Simulation summary

With RPBE//rev-vdW-DF2, we obtain for AlBr2Cl adsorbed on Al-terminated D023-ZrAl3(110) (remark: the same calculation in rev-vdW-DF2 missed its lab check on binding energies) a harmonic free energy of adsorption at 10 Pa (200 °C) of -0.09 eV, a harmonic free energy of adsorption at 10 Pa (300 °C) of 0.17 eV and a harmonic free energy of adsorption at 10 Pa (400 °C) of 0.43 eV.
With optB88-vdW//rev-vdW-DF2, we obtain for CH2CCHNH2 adsorbed on Al/Cu-terminated θ-CuAl2(101) (remark: the same calculation in rev-vdW-DF2 missed its lab check on binding energies) a harmonic free energy of adsorption at 10 Pa (200 °C) of -0.71 eV, a harmonic free energy of adsorption at 10 Pa (300 °C) of -0.41 eV and a harmonic free energy of adsorption at 10 Pa (400 °C) of -0.11 eV.
With optB88-vdW//rev-vdW-DF2, we obtain for Al(Me-amd)(C2H5)2 adsorbed on Al/Ru-terminated RuAl(110) (Me-amd: N,N'-dimethylacetamidinate) (remark: the same calculation in rev-vdW-DF2 missed its lab check on binding energies) a harmonic free energy of adsorption at 10 Pa (200 °C) of -0.58 eV, a harmonic free energy of adsorption at 10 Pa (300 °C) of -0.22 eV and a harmonic free energy of adsorption at 10 Pa (400 °C) of 0.15 eV.
Calculations on Al(CH3CH(CH2)CH3)2(EtCp) adsorbed on Al-terminated NiAl(100) with optB88-vdW//rev-vdW-DF2 (remark: the same calculation in rev-vdW-DF2 missed its lab check on binding energies; a bond is so stretched that an adsorbate may be little more than its pieces; an adsorbate's ring lies on the surface, and has nearly left its metal; some starts fell apart, so it may be short-lived) yield a harmonic free energy of adsorption at 10 Pa (200 °C) of -1.55 eV, a harmonic free energy of adsorption at 10 Pa (300 °C) of -1.20 eV and a harmonic free energy of adsorption at 10 Pa (400 °C) of -0.85 eV.
Calculations on Al(CH3)Cl2 adsorbed on Rh(100) with r2SCAN+rVV10//rev-vdW-DF2 (remark: the same calculation in rev-vdW-DF2 missed its lab check on binding energies; some starts fell apart, so it may be short-lived) yield a harmonic free energy of adsorption at 10 Pa (200 °C) of -1.42 eV, a harmonic free energy of adsorption at 10 Pa (300 °C) of -1.16 eV and a harmonic free energy of adsorption at 10 Pa (400 °C) of -0.90 eV.